Calculated properties

compound & system & functional & remark & result \\
\hline
amorphous InGaZnO_x (In/Ga/Zn molar ratio 2/1/2) & O atom (bonded to 2 In and 1 Zn; 3.13 Å from the defect) at an O vacancy (charge 0; the missing O was bonded to 2 In and 2 Ga; nearest metals In at 1.9 Å, Ga at 2.1 Å, Ga at 2.2 Å, In at 2.4 Å and Zn at 2.9 Å) & LAK on r²SCAN geometries & such values missed their lab check; a learned potential made the glass; it may ionize in a larger cell & NQCC C_Q for ¹⁷O -4.19 MHz \\
amorphous indium-zinc oxide (2:1 In:Zn) & O atom (bonded to 4 In at 2.07 to 2.25 Å), quenched structure 6, no defects & LAK on r²SCAN geometries & such values missed their lab check; a learned potential made the glass & NQCC C_Q for ¹⁷O 1.88 MHz \\
amorphous indium-zinc oxide (1:3 In:Zn) & O atom (neighbours Zn at 1.86 Å (which has 3 O), Zn at 1.95 Å (4 O), Zn at 2.02 Å (4 O), Zn at 2.12 Å (5 O); 2.69 Å from the defect) at an O vacancy (charge +2; the missing O was bonded to 1 In and 3 Zn; nearest metals Zn at 2.2 Å, Zn at 2.4 Å, Zn at 2.4 Å, In at 2.6 Å and Zn at 3.1 Å) & LAK on r²SCAN geometries & such values missed their lab check; a learned potential made the glass & NQCC C_Q for ¹⁷O 3.32 MHz; electric field gradient asymmetry parameter 0.74 \\
amorphous In-Ga-Zn oxide (In:Ga:Zn = 2:3:1) & O atom (bonded to 3 In; 2.85 Å from the defect) at an O vacancy with one H 2.5 Å away (charge -1; as H on metal; the missing O was bonded to 2 In, 1 Ga and 1 Zn; the metals nearest to the vacant site are In at 1.6 Å, Ga at 1.7 Å, Zn at 2.3 Å, In at 2.6 Å and In at 3.5 Å) & HSE06 on r²SCAN geometries & such values missed their lab check; a learned potential made the glass; metals trap two of the electrons, and in HSE06 such forms are almost never as stable as charge +1; the sign means little, as η is near 1 & NQCC C_Q for ¹⁷O -4.73 MHz \\
am-In$_{2}$O$_{3}$ & O atom (bonded to 4 In at 2.12 to 2.25 Å), quenched structure 7, no defects & r²SCAN with semicore states & such values missed their lab check; a learned potential made the glass & NQCC C_Q for ¹⁷O 1.34 MHz \\
amorphous InGaZnO_x (In/Ga/Zn molar ratio 1/3/2) & O atom (bonded to 2 Ga and 1 Zn; 2.81 Å from the defect) at interstitial H (charge +1; as a hydroxyl; nearest metals Ga at 2.3 Å, Ga at 2.4 Å, Zn at 2.5 Å, Zn at 2.9 Å and Ga at 3.1 Å) & HSE06 on r²SCAN geometries & such values missed their lab check; a learned potential made the glass; includes a lasting rearrangement of the glass & NQCC C_Q for ¹⁷O 5.89 MHz \\
amorphous indium-gallium oxide (1:2 In:Ga) & O atom (bonded to 2 In and 1 Ga; 2.88 Å from the defect) at an O vacancy holding one H (charge +1; as H on metal; the missing O was bonded to 2 In and 2 Ga; nearest metals Ga at 1.9 Å, In at 2.1 Å, In at 2.3 Å, Ga at 2.5 Å and Ga at 3.7 Å) & HSE06 on r²SCAN geometries & such values missed their lab check; a learned potential made the glass; the structure isn't a minimum in HSE06 & NQCC C_Q for ¹⁷O 5.84 MHz \\
amorphous gallium-zinc oxide (2:1 Ga:Zn) & O atom (bonded to 3 Ga and 1 Zn; 3.71 Å from the defect) at an O vacancy with one H 3.5 Å away (charge -1; as H on metal; the missing O was bonded to 2 Ga and 1 Zn; the metals nearest to the vacant site are Ga at 1.3 Å, Ga at 1.8 Å, Zn at 2.1 Å, Ga at 3.2 Å and Ga at 3.5 Å) & HSE06 on r²SCAN geometries & such values missed their lab check; a learned potential made the glass; metals trap two of the electrons & NQCC C_Q for ¹⁷O 3.51 MHz \\
amorphous In-Ga oxide (In:Ga = 2:1) & O atom (bonded to 2 In and 1 Ga at 1.80 to 2.11 Å), defect-free, quenched sample 6 & r²SCAN with semicore states & such values missed their lab check; a learned potential made the glass & NQCC C_Q for ¹⁷O 5.67 MHz \\
amorphous InGaZnO_x (In/Ga/Zn molar ratio 1/2/1) & O atom (bonded to 1 Ga and 3 Zn; 3.01 Å from the defect) at interstitial H (charge -1; as a hydroxyl; nearest metals In at 2.5 Å, Zn at 2.6 Å, In at 2.7 Å, In at 2.7 Å and Zn at 2.8 Å) & LAK on r²SCAN geometries & such values missed their lab check; a learned potential made the glass; it may ionize in a larger cell; metals trap two of the electrons, and in HSE06 such forms are almost never as stable as charge +1; includes a lasting rearrangement of the glass & NQCC C_Q for ¹⁷O 1.99 MHz \\
amorphous indium-gallium oxide (1:5 In:Ga) & O atom (bonded to 3 Ga; 3.19 Å from the defect) at interstitial H (charge +1; as a hydroxyl; nearest metals Ga at 2.3 Å, Ga at 2.5 Å, Ga at 2.6 Å, Ga at 2.7 Å and Ga at 2.9 Å) & r2SCAN meta-GGA & such values missed their lab check; a learned potential made the glass & NQCC C_Q for ¹⁷O 5.07 MHz; electric field gradient asymmetry parameter 0.46 \\
amorphous indium-gallium oxide (3:1 In:Ga) & O atom (bonded to 2 In and 1 Ga; 3.99 Å from the defect) at an O vacancy (charge +2; the missing O was bonded to 3 In and 1 Ga; nearest metals In at 2.2 Å, Ga at 2.2 Å, In at 2.3 Å, In at 2.5 Å and In at 3.3 Å) & r2SCAN meta-GGA & such values missed their lab check; a learned potential made the glass; the structure isn't a minimum in HSE06 & NQCC C_Q for ¹⁷O 3.73 MHz; electric field gradient asymmetry parameter 0.68 \\
am-InGaZnO$_{4}$ & O atom (bonded to 2 In and 1 Ga; 3.88 Å from the defect) at an O vacancy holding one H (charge -1; as H on metal; the missing O was bonded to 2 In, 1 Ga and 1 Zn; nearest metals In at 1.8 Å, Zn at 1.9 Å, Ga at 2.3 Å, In at 2.6 Å and Zn at 3.0 Å) & r2SCAN meta-GGA & such values missed their lab check; a learned potential made the glass; it may ionize in a larger cell; metals trap two of the electrons, and in HSE06 such forms are almost never as stable as charge +1 & NQCC C_Q for ¹⁷O 5.25 MHz; electric field gradient asymmetry parameter 0.46 \\
amorphous In-Ga-Zn oxide (In:Ga:Zn = 1:4:1) & O atom (bonded to 3 Ga at 1.85 to 1.88 Å), defect-free, quenched sample 4 & r²SCAN with semicore states & such values missed their lab check; a learned potential made the glass & NQCC C_Q for ¹⁷O 5.82 MHz \\
amorphous In-Zn oxide (In:Zn = 5:1) & O atom (bonded to 3 In; to 4 In without the defect; 2.93 Å from the defect) at interstitial H (charge -1; as a hydroxyl; nearest metals Zn at 2.2 Å, In at 2.4 Å, In at 2.5 Å, In at 2.7 Å and In at 3.1 Å) & LAK on r²SCAN geometries & such values missed their lab check; a learned potential made the glass; the structure isn't a minimum in HSE06; it may ionize in a larger cell; metals trap two of the electrons, and in HSE06 such forms are almost never as stable as charge +1; includes a lasting rearrangement of the glass & NQCC C_Q for ¹⁷O 2.80 MHz \\
amorphous indium-zinc oxide (1:2 In:Zn) & O atom (bonded to 4 Zn; 3.91 Å from the defect) at interstitial H (charge -1; as a hydroxyl; nearest metals Zn at 2.2 Å, Zn at 2.2 Å, Zn at 2.6 Å, In at 2.7 Å and In at 2.9 Å) & LAK on r²SCAN geometries & such values missed their lab check; a learned potential made the glass; it may ionize in a larger cell; metals trap two of the electrons, and in HSE06 such forms are almost never as stable as charge +1 & NQCC C_Q for ¹⁷O -1.84 MHz \\
amorphous Ga-Zn oxide (Ga:Zn = 1:2) & O atom (bonded to 1 Ga and 2 Zn at 1.82 to 1.98 Å), defect-free, quenched sample 7 & LAK on r²SCAN geometries & such values missed their lab check; a learned potential made the glass; the sign means little, as η is near 1 & NQCC C_Q for ¹⁷O 4.51 MHz \\
amorphous In-Ga-Zn oxide (In:Ga:Zn = 1:1:2) & O atom (bonded to 1 In and 2 Zn; 2.79 Å from the defect) at interstitial H (charge -1; as H on metal; nearest metals Ga at 1.6 Å, In at 2.2 Å, Zn at 2.6 Å, Zn at 2.7 Å and Ga at 3.6 Å) & LAK on r²SCAN geometries & such values missed their lab check; a learned potential made the glass; usually not the lowest form at this charge; includes a lasting rearrangement of the glass & NQCC C_Q for ¹⁷O 4.24 MHz \\
amorphous gallium-zinc oxide (5:1 Ga:Zn) & O atom (bonded to 3 Ga; 2.77 Å from the defect) at an O vacancy (charge 0; the missing O was bonded to 3 Ga; nearest metals Ga at 1.5 Å, Ga at 1.5 Å, Ga at 2.4 Å, Ga at 2.9 Å and Ga at 3.3 Å) & r2SCAN meta-GGA & such values missed their lab check; a learned potential made the glass & NQCC C_Q for ¹⁷O 6.05 MHz; electric field gradient asymmetry parameter 0.48 \\
amorphous In-Ga-Zn oxide (In:Ga:Zn = 1:1:4) & O atom (bonded to 1 In and 3 Zn at 1.92 to 2.30 Å), defect-free, quenched sample 5 & r²SCAN with semicore states & such values missed their lab check; a learned potential made the glass & NQCC C_Q for ¹⁷O -2.01 MHz \\
amorphous indium-gallium oxide (1:1 In:Ga) & O atom (bonded to 3 Ga; 3.72 Å from the defect) at an O vacancy with one H 3.7 Å away (charge -1; as H on metal; the missing O was bonded to 1 In and 2 Ga; the metals nearest to the vacant site are In at 1.5 Å, In at 2.0 Å, In at 2.4 Å, In at 3.3 Å and Ga at 3.3 Å) & r2SCAN meta-GGA & such values missed their lab check; a learned potential made the glass; it may ionize in a larger cell; metals trap two of the electrons, and in HSE06 such forms are almost never as stable as charge +1 & NQCC C_Q for ¹⁷O 5.77 MHz; electric field gradient asymmetry parameter 0.53 \\
amorphous In-Ga-Zn oxide (In:Ga:Zn = 1:3:6) & O atom (bonded to 1 In, 1 Ga and 1 Zn at 1.85 to 2.13 Å), defect-free, quenched sample 7 & LAK on r²SCAN geometries & such values missed their lab check; a learned potential made the glass & NQCC C_Q for ¹⁷O 3.03 MHz \\
amorphous In-Ga-Zn oxide (In:Ga:Zn = 2:1:3) & O atom (bonded to 2 Ga and 1 Zn at 1.81 to 2.05 Å), defect-free, quenched sample 5 & LAK on r²SCAN geometries & such values missed their lab check; a learned potential made the glass & NQCC C_Q for ¹⁷O 4.23 MHz \\
amorphous InGaZnO_x (In/Ga/Zn molar ratio 3/1/1) & O atom (bonded to 2 In, 1 Ga and 1 Zn at 1.97 to 2.35 Å), quenched structure 6, no defects & LAK on r²SCAN geometries & such values missed their lab check; a learned potential made the glass & NQCC C_Q for ¹⁷O -3.95 MHz \\